Calculated properties

According to r²SCAN+U+rVV10 shifted to the HSE06 gap, CoInCl6 (C2) has an E_onset (direct absorption, α = 1/μm) of 3.66 eV, a theoretical energy difference ΔE (absorption onset minus band gap) of 0.21 eV, an E_onset (direct absorption, α = 10/μm) of 3.77 eV, a coefficient of direct absorption for 589 nm light of 0.00 per μm and an ideal solar cell efficiency η (thickness L = 0.5 μm, direct absorption) of 0.7 %.